Computed values

Q: What does r²SCAN+rVV10 with HSE06 band edges give for cubic NaF(100) grown on cubic BaF2(111)?
A: The valence band offset of NaF with respect to BaF2 is 0.0351 eV and the conduction band offset of NaF with respect to BaF2 is 0.0360 eV.

Task: estimate the r²SCAN+rVV10 with HSE06 band edges result for cubic MgAl2O4(100) grown on cubic SrTiO3(100), fit 2.
Answer: valence band offset of MgAl2O4 with respect to SrTiO3 -1.25 eV and conduction band offset of MgAl2O4 with respect to SrTiO3 2.68 eV

Q: What does r²SCAN+rVV10 with HSE06 band edges give for cubic CaS(100) grown on cubic RuTe2(100)?
A: The valence band offset of CaS with respect to RuTe2 is -0.104 eV and the conduction band offset of CaS with respect to RuTe2 is 2.59 eV.

Task: estimate the r²SCAN+rVV10 with HSE06 band edges result for orthorhombic NaMgF3(010) grown on monoclinic GdTaO4(001) (remark: 4f levels left out).
Answer: valence band offset of NaMgF3 with respect to GdTaO4 -1.76 eV and conduction band offset of NaMgF3 with respect to GdTaO4 2.24 eV

Q: What does r²SCAN+rVV10 with HSE06 band edges give for orthorhombic SrZnO2(001) grown on rhombohedral RbTmS2(0001) (remark: 4f levels left out)?
A: The valence band offset of SrZnO2 with respect to RbTmS2 is -3.16 eV and the conduction band offset of SrZnO2 with respect to RbTmS2 is -2.49 eV.

Q: What does r²SCAN+rVV10 with HSE06 band edges give for cubic ZnTe(110) grown on orthorhombic LaYO3(100), fit 2?
A: The valence band offset of ZnTe with respect to LaYO3 is 2.33 eV and the conduction band offset of ZnTe with respect to LaYO3 is -1.99 eV.

Q: What does r²SCAN+rVV10 with HSE06 band edges give for hexagonal AlN(10-10) grown on tetragonal MgF2(110)?
A: The valence band offset of AlN with respect to MgF2 is 4.15 eV and the conduction band offset of AlN with respect to MgF2 is 0.166 eV.

Q: What does r²SCAN+rVV10 with HSE06 band edges give for cubic LiCl(100) grown on cubic Cs2PtCl6(111), fit 2?
A: The valence band offset of LiCl with respect to Cs2PtCl6 is -0.399 eV and the conduction band offset of LiCl with respect to Cs2PtCl6 is 4.34 eV.

Task: estimate the r²SCAN+rVV10 with HSE06 band edges result for tetragonal HfO2(001) grown on orthorhombic ScAlN2(010) [wurtzite (10-10)].
Answer: valence band offset of HfO2 with respect to ScAlN2 -2.46 eV and conduction band offset of HfO2 with respect to ScAlN2 -0.363 eV

Q: What does r²SCAN+rVV10 with HSE06 band edges give for cubic ZnS(110) grown on cubic Y2O3(110)?
A: The valence band offset of ZnS with respect to Y2O3 is 1.67 eV and the conduction band offset of ZnS with respect to Y2O3 is -0.606 eV.

Task: estimate the r²SCAN+rVV10 with HSE06 band edges result for Cmcm InVO4(010) on P63/mmc MoS2(0001).
Answer: valence band offset of InVO4 with respect to MoS2 -3.73 eV and conduction band offset of InVO4 with respect to MoS2 -0.528 eV

Task: estimate the r²SCAN+rVV10 with HSE06 band edges result for cubic Na2Se(111) grown on tetragonal AuBr(001).
Answer: valence band offset of Na2Se with respect to AuBr 0.757 eV and conduction band offset of Na2Se with respect to AuBr 1.20 eV

Task: estimate the r²SCAN+rVV10 with HSE06 band edges result for orthorhombic Bi2TeO5(100) grown on orthorhombic PdS2(001).
Answer: valence band offset of Bi2TeO5 with respect to PdS2 -0.825 eV and conduction band offset of Bi2TeO5 with respect to PdS2 1.36 eV

Task: estimate the r²SCAN+rVV10 with HSE06 band edges result for Fm-3m BaF2(110) on R-3m CuInO2(01-12).
Answer: valence band offset of BaF2 with respect to CuInO2 -3.69 eV and conduction band offset of BaF2 with respect to CuInO2 3.46 eV

Q: What does r²SCAN+rVV10 with HSE06 band edges give for cubic PbF2(111) grown on triclinic HfZrO4(001) [baddeleyite (001)]?
A: The valence band offset of PbF2 with respect to HfZrO4 is -0.343 eV and the conduction band offset of PbF2 with respect to HfZrO4 is -0.283 eV.

Task: estimate the r²SCAN+rVV10 with HSE06 band edges result for orthorhombic AlGaN2(110) [wurtzite (10-10)] grown on orthorhombic Cu2HgSiS4(110), fit 2.
Answer: valence band offset of AlGaN2 with respect to Cu2HgSiS4 -0.997 eV and conduction band offset of AlGaN2 with respect to Cu2HgSiS4 1.75 eV

Q: What does r²SCAN+rVV10 with HSE06 band edges give for P42/mnm MgF2(110) on Fd-3m C(110), fit 3?
A: The valence band offset of MgF2 with respect to C is -4.41 eV.

Task: estimate the r²SCAN+rVV10 with HSE06 band edges result for tetragonal ZnF2(100) grown on tetragonal PbF4(001).
Answer: valence band offset of ZnF2 with respect to PbF4 0.473 eV and conduction band offset of ZnF2 with respect to PbF4 2.87 eV

Task: estimate the r²SCAN+rVV10 with HSE06 band edges result for cubic BaO(100) grown on orthorhombic Sr2Ge(001).
Answer: valence band offset of BaO with respect to Sr2Ge -3.01 eV and conduction band offset of BaO with respect to Sr2Ge -0.565 eV

Task: estimate the r²SCAN+rVV10 with HSE06 band edges result for cubic NaCl(110) grown on orthorhombic CaZrO3(100), fit 3.
Answer: valence band offset of NaCl with respect to CaZrO3 -1.26 eV and conduction band offset of NaCl with respect to CaZrO3 -0.206 eV

Task: estimate the r²SCAN+rVV10 with HSE06 band edges result for tetragonal Sr4P2O(101) grown on monoclinic Nb2O5(100).
Answer: valence band offset of Sr4P2O with respect to Nb2O5 3.62 eV and conduction band offset of Sr4P2O with respect to Nb2O5 1.42 eV

Task: estimate the r²SCAN+rVV10 with HSE06 band edges result for tetragonal ZnF2(110) grown on orthorhombic AlGaN2(010) [wurtzite (10-10)].
Answer: valence band offset of ZnF2 with respect to AlGaN2 -1.94 eV and conduction band offset of ZnF2 with respect to AlGaN2 -0.179 eV

Task: estimate the r²SCAN+rVV10 with HSE06 band edges result for Fm-3m LiCl(100) on I-42m NiSi3P4(100), fit 2.
Answer: valence band offset of LiCl with respect to NiSi3P4 -2.23 eV and conduction band offset of LiCl with respect to NiSi3P4 4.75 eV

Q: What does r²SCAN+rVV10 with HSE06 band edges give for trigonal La2O3(0001) grown on hexagonal Si3N4(0001)?
A: The valence band offset of La2O3 with respect to Si3N4 is -2.13 eV and the conduction band offset of La2O3 with respect to Si3N4 is -2.65 eV.

Task: estimate the r²SCAN+rVV10 with HSE06 band edges result for rhombohedral SrNiF6(11-20) grown on SnSe(100) (Pnma).
Answer: valence band offset of SrNiF6 with respect to SnSe -3.30 eV and conduction band offset of SrNiF6 with respect to SnSe -0.446 eV

Task: estimate the r²SCAN+rVV10 with HSE06 band edges result for rhombohedral KPrTe2(10-14) grown on tetragonal AgYTe2(100) (remark: 4f levels left out).
Answer: valence band offset of KPrTe2 with respect to AgYTe2 -0.160 eV and conduction band offset of KPrTe2 with respect to AgYTe2 0.00468 eV

Task: estimate the r²SCAN+rVV10 with HSE06 band edges result for orthorhombic CaSnO3(001) grown on tetragonal CuGaSe2(110), fit 2.
Answer: valence band offset of CaSnO3 with respect to CuGaSe2 -2.94 eV and conduction band offset of CaSnO3 with respect to CuGaSe2 -0.100 eV

Task: estimate the r²SCAN+rVV10 with HSE06 band edges result for cubic NaCl(100) grown on tetragonal AuBr(001).
Answer: valence band offset of NaCl with respect to AuBr -1.57 eV and conduction band offset of NaCl with respect to AuBr 2.62 eV

Q: What does r²SCAN+rVV10 with HSE06 band edges give for hexagonal ZnO(11-20) grown on rhombohedral La4Ti3O12(10-14)?
A: The valence band offset of ZnO with respect to La4Ti3O12 is 0.0138 eV and the conduction band offset of ZnO with respect to La4Ti3O12 is -1.96 eV.

Task: estimate the r²SCAN+rVV10 with HSE06 band edges result for SiO2(001) (I-42d) grown on cubic YN(100).
Answer: valence band offset of SiO2 with respect to YN -3.35 eV and conduction band offset of SiO2 with respect to YN 3.41 eV

Task: estimate the r²SCAN+rVV10 with HSE06 band edges result for P63mc BeO(10-10) on Fm-3m BaS(100), fit 2.
Answer: valence band offset of BeO with respect to BaS -2.34 eV and conduction band offset of BeO with respect to BaS 4.19 eV

Q: What does r²SCAN+rVV10 with HSE06 band edges give for orthorhombic MoO3(100) grown on cubic AlP(110)?
A: The valence band offset of MoO3 with respect to AlP is -2.02 eV and the conduction band offset of MoO3 with respect to AlP is -1.09 eV.